First-principles data

Task: estimate the r²SCAN result for SnCu$_3$ in P6$_3$/mmc (element: Sn).
Answer: ¹¹⁹Sn IS range over all sites 0.00 mm/s and ¹¹⁹Sn QS 0.11 mm/s

Q: What does r²SCAN give for Ca2SnO4 in Pbam (element: Sn)?
A: The ¹¹⁹Sn IS range over all sites is 0.00 mm/s and the ¹¹⁹Sn QS is 1.19 mm/s.